Calculated properties

| Compound | Case | Functional | Remark | Result |
|---|---|---|---|---|
| one Ru atom on defect-free freestanding single-layer 1H-WS$_2$ | - | RPBE on r2SCAN+rVV10 geometries | the same calculation in r2SCAN+rVV10 missed its lab check | −ΔE$_{ads}$ at the most stable site, relative to the free atom 1.93 eV; saddle-point energy for permeation relative to the free atom 2.49 eV |
| gas-phase dissociation FeCpH(CO) → FeH(CO) + Cp | - | B2GP-PLYP-D3(BJ)//ωB97X-D3(BJ) | not checked against measurements; spin-contaminated | bond dissociation energy at 0 K 3.11 eV |
| SnO2 (P42/mnm) with Ta on 3.12% of the Sn sites (8.6×10²⁰ cm⁻³) | periodic array of neutral dopants, at the undoped r2SCAN lattice, no spin-orbit coupling | HSE06 on r2SCAN geometries | this method missed its lab check | calculated host band gap change from the same number of free electrons alone (jellium countercharge, no dopant atoms) -0.086 eV; absorption-edge blueshift for the pristine host with as many added electrons and a uniform compensating background 1.238 eV; optical mass m$_{opt}$ with the donors replaced by host atoms and jellium at the same free-electron count 0.354 m₀; unscreened plasma energy ħω_p of the undoped host at the same electron density in jellium 1.83 eV |
| interstitial O in amorphous In-Ga-Zn oxide (In:Ga:Zn = 2:1:1) | at a site where it rests at charge 0 as a peroxide ion, with O bonded to In at 2.25 Å, In at 2.34 Å, and O bonded to In at 2.23 Å, In at 2.29 Å, In at 2.30 Å | DD-PBE0 | a learned potential made the glass; not checked against measurements, and a related check on crystals missed; one site in one model | E$_c$ − ε(0/2−) 1.07 eV; ε(0/2−) − E$_v$ 1.91 eV |
| interstitial H in amorphous In-Ga-Zn oxide (In:Ga:Zn = 1:1:2) | mean over samples | r2SCAN + transition-state theory | a learned potential made the glass; the activation energy is too high, to judge by measurements | log10 D$_{eff}$ [cm²/s] (T = 100 °C, E$_F$ = CBM, trapping at q = -1) -17.3; log10 D$_{eff}$ [cm²/s] (T = 200 °C, E$_F$ = CBM, trapping at q = -1) -14.0; log10 D$_{eff}$ [cm²/s] (T = 300 °C, E$_F$ = CBM, trapping at q = -1) -11.9; log10 D$_{eff}$ [cm²/s] (T = 400 °C, E$_F$ = CBM, trapping at q = -1) -10.4 |
| cyclo[C(CCH)CCHCHCHCH]* fragmentation to cyclo[C(C)CCHCHCHCH]* + CH* on the (10$\bar{1}$5) surface of ruthenium | - | optB88-vdW//rev-vdW-DF2 | the same calculation in rev-vdW-DF2 missed its lab check | activation energy from the adsorbed reactant 1.03 eV |
| AlN(10$\bar{1}$0) surface terminated by one NH$_2$ per top-layer Al and one H per top-layer N | reaction N-AlMe(OiPr)* + H → N-Al(OiPr)(CH2)* + H2 (hydrogen abstraction by a radical; following N-H* + AlMe2(OiPr) → N-AlMe(OiPr)* + CH4; the grafted Al is bonded to one N and one NH2 of the surface), 0.93 nm² cell | rev-vdW-DF2//r2SCAN+rVV10 | not checked against measurements | activation energy from the adsorbed state 0.32 eV; energy of the transition state above the separated reactants -0.02 eV; activation energy of the reverse reaction starting from the adsorbed products 0.37 eV |
| amorphous Ga-Zn oxide (Ga:Zn = 1:2) | O atom (bonded to 2 Ga and 1 Zn; 2.72 Å from the defect) at an O vacancy holding two H (charge +2; as one H on metal and a hydroxyl; the missing O was bonded to 1 Ga and 3 Zn; nearest metals Ga at 1.9 Å, Zn at 1.9 Å, Zn at 2.1 Å, Zn at 2.8 Å and Zn at 3.3 Å) | LAK on r2SCAN geometries | such values missed their lab check; a learned potential made the glass | ¹⁷O quadrupole coupling constant (C_Q) 4.55 MHz |
| Pt/o-ZrO$_2$/Pt stack in short circuit ((001)-oriented Pca2_1 film, (111)-oriented metal) | 8 cation planes thick, fcc Pt strained to fit the film, abrupt single-domain model, polarization counted from cubic fluorite | HSE06 band edges on the r2SCAN+rVV10 line-up | this method missed its lab check; the electrode is strained by up to 5.3%; an electrode reconstructed | Φ$_n$ (P pointing away from the interface) 3.03 eV; electron Schottky barrier height with polarization pointing toward the interface 3.12 eV; φ$_{Bp}$ at the interface where P points from the electrode into the film 2.49 eV; φ$_{Bp}$ at the interface where P points from the film into the electrode 2.40 eV |
| Al/Rh(111) (fcc) with one Al adatom per cell | 100 Å² surface cell | r2SCAN | - | d_Rh-Al (mean, added atom–substrate bonds) 2.39 angstrom |
| MoO$_2$* → MoO* + O* on Si-terminated tetragonal MoSi$_2$(112) with 16.9 preadsorbed Si atoms/nm² | 1.24 nm² cell | optB88-vdW//rev-vdW-DF2 | the same calculation in rev-vdW-DF2 missed its lab check on clean surfaces' barriers; the surface itself rearranges; the layer rearranges into a lower form than its reference; the layer has a lower arrangement that the search missed; the barrier may be far too high, as the path may not begin at the reactant's lowest pose; counts from the reactant's rearranged layer; no saddle was found on the path | barrier along the proposed path, relative to the adsorbed reactant 1.31 eV; proposed-path E$_{max}$ relative to infinitely separated product adsorbates 1.28 eV |
| hydroxylated (101) surface of α-cristobalite SiO$_2$, 4.9 OH nm⁻², all single silanols | reaction O-Mo(NtBu)2(NMe2)* + H2O → O-Mo(NtBu)(NHtBu)(NMe2)(OH)* (addition across a double bond; following O-H* + Mo(NtBu)2(NMe2)2 → O-Mo(NtBu)2(NMe2)* + HNMe2; the grafted Mo is bonded to one O of the surface), 1.63 nm² cell | transition-state theory on r2SCAN+rVV10 | not checked against measurements | log10 r (r in s⁻¹ per free site), from the gas phase at 1 Torr and 100 °C -6.4; log10 r (r in s⁻¹ per free site), from the gas phase at 1 Torr and 200 °C -4.6; log10 r (r in s⁻¹ per free site), from the gas phase at 1 Torr and 300 °C -3.4; log10 r (r in s⁻¹ per free site), from the gas phase at 1 Torr and 400 °C -2.6; log10 of the rate constant in s⁻¹ from the adsorbed state at 100 °C 0.2; log10 of the rate constant in s⁻¹ from the adsorbed state at 200 °C 2.5 |
| clean (111) facet of Cu | reaction [C5H4N]* + Hf(MeCp)2Me(OMe) → Me* + [C5H4N]Hf(MeCp)2(OMe)* (Hf(MeCp)2Me(OMe) = methoxo(methyl)bis(methylcyclopentadienyl)hafnium) at a full inhibitor layer of pyridine (bound by pyridine → C5H4N* + ½ H2; 4.7 per nm²), 1.48 nm² cell, gas at 10 Pa | transition-state theory on r2SCAN+rVV10 | not checked against measurements; from a constrained structure, not a true saddle; with estimated vibrations | activation energy of the reaction from the adsorbed state, from the local Arrhenius slope at 250 °C 5.81 eV; lg(A/s⁻¹) for the forward reaction of the adsorbed reactant, T = 250 °C 11.6; log10 of the surface reaction rate constant relative to the adsorbed state, k in s⁻¹, T = 250 °C -44.4; lg of the reactive collision probability at the surface at 250 °C -57.4 |
| gaseous ZnMe2(NMe3) | name: dimethyl(trimethylamine)zinc | r2SCAN-D4//ωB97X-D3(BJ) | not checked against measurements | vertical IE 8.14 eV; adiabatic ionisation energy 7.25 eV |
| TiN(111) slab capped by a complete O plane in place of the next N plane, with one O–H bond per three capping O atoms | surface O atom (bonded to 3 Ti; accepting an H bond from F; 0.1 Å below the adsorbate-free surface's top heavy atom; one of 2 alike) beside reacted hexafluorobutadiene (split into C4HF5 (with H from the slab, with no bond to the surface) and HF (with H from the slab, with no bond to the surface)), coverage 1.08 per nm² | r2SCAN ΔSCF on r2SCAN+rVV10 geometries | its lab check passed, but had no case like this; an idealized termination; other products may be lower | O 1s core-level binding energy relative to E$_F$ (calibrated against one experimental peak) 530.21 eV |
| aqueous-phase deprotonation reaction [Mo(OH)(H$_2$O)$_5$]²⁺ → [Mo(OH)$_2$(H$_2$O)$_4$]⁺ + H⁺ | - | ωB97M-V/C-PCM//B3LYP-D4 with no outer waters and a literature proton hydration energy | the same calculation in ωB97M-V/SMD missed its lab check | pKa (25 °C) -1.8 |
| the gas-phase reaction Si(OCH3)3(CH2CH2CH3) + Si(OH)(OSiH3)3 → Si(OCH3)2(CH2CH2CH3)(OSi(OSiH3)3) + CH3OH | second reactant: a molecular model of a lone silanol; surface modeled: silica | ωB97X-D3(BJ) | - | Δ$_r$S(298 K, 1 bar) -62.1 J/(mol K); ZPE contribution to the enthalpy of reaction 3.9 kJ/mol |
| bare RuO2(110) | reaction aniline → NHPh* + H* (by N-H scission), 1.18 nm² cell, gas at 10 Pa | transition-state theory on r2SCAN+rVV10 | this method missed its lab check on sticking probabilities; r2SCAN+rVV10's magnetism here may be an artefact; the product can fall back, so it assumes a further step that takes 1 s | log10(r$_{net}$ / s⁻¹) per site at 150 °C, competing reactions neglected -0.3; log10(r$_{net}$ / s⁻¹) per site at 250 °C, competing reactions neglected -0.2; log10(r$_{net}$ / s⁻¹) per site at 350 °C, competing reactions neglected -0.1; log10(r$_{net}$ / s⁻¹) per site at 450 °C, competing reactions neglected -0.1 |
| (001)-oriented surface of P21/c monoclinic HfO$_2$ | with water at a chemical potential of -1.0 eV from a free molecule's energy at 0 K, lowest termination found | r2SCAN+rVV10 | this method missed its lab check | surface energy 1.18 J/m² |
| clean (110) facet of W | reaction [C4H4N]* + Mo(CO)6 → [C4H4N]Mo(CO)5* + CO at a full inhibitor layer of pyrrole (bound by pyrrole → C4H4N* + ½ H2; 4.7 per nm²), less one molecule per cell,, 1.48 nm² cell, gas at 10 Pa | transition-state theory on rev-vdW-DF2//r2SCAN+rVV10 | not checked against measurements; from a constrained structure, not a true saddle; the final products' energy is unknown; with estimated vibrations | log10(r$_{net}$ / s⁻¹) per site at 150 °C, competing reactions neglected -35.0; log10(r$_{net}$ / s⁻¹) per site at 250 °C, competing reactions neglected -28.8; log10(r$_{net}$ / s⁻¹) per site at 350 °C, competing reactions neglected -24.6 |
| [In(H$_2$O)$_6$]³⁺(aq) | octahedral, singlet | ωB97M-V/SMD//B3LYP-D4 with no outer waters | - | indium–water Wiberg bond order (WBO) 0.33 |
| amorphous indium-tin oxide with a cation ratio of In:Sn = 1:1 | - | HSE06 | a learned potential made the glass; not checked against measurements | relative contribution of In orbitals to the top valence state 3 %; relative contribution of Sn orbitals to the top valence state 1 %; relative contribution of O orbitals to the top valence state 96 % |
| hydroxyl-terminated beta-Ga$_2$O$_3$ (010) surface carrying 5.8 OH/nm² at terminal sites and 5.8 OH/nm² at bridging sites | Hf atom (in C9H24HfN3; bonded to 3 N, and to 3 O of the surface) of the adsorbed product of the step O-H* + Hf(NEtMe)4 → O-Hf(NEtMe)3* + HNEtMe, coverage 0.73 per nm² | r2SCAN+rVV10 | the product may have lower forms | smallest bond length d(Hf–N) 2.06 angstrom; longest Hf-N bond distance 2.08 angstrom; length of the shortest bond from hafnium to surface oxygen 2.26 angstrom; longest Hf–O bond length to the surface 2.30 angstrom; height above the topmost non-hydrogen atom of the adsorbate-free surface 0.6 angstrom |
| the reaction N2H4* → 2 NH2* on Mo(110) precovered with 8.9 Cl per nm² | 1.12 nm² cell | harmonic transition-state theory on optB88-vdW//rev-vdW-DF2 | the same calculation in rev-vdW-DF2 missed its lab check on clean surfaces' barriers; the layer rearranges into a higher form than its reference, and a lower one may exist | base-10 logarithm of the forward reaction rate constant in s⁻¹ at 200 °C 6.8; base-10 logarithm of the forward reaction rate constant in s⁻¹ at 300 °C 8.0; base-10 logarithm of the forward reaction rate constant in s⁻¹ at 400 °C 8.8; log10 of the site-normalized backward rate constant in s⁻¹ at unit coverages, 300 °C -8.1 |